DFT results

compound	space group	method	total magnetic moment per atom [μB per atom]
FeCoPd	P3m1	PW91	1.55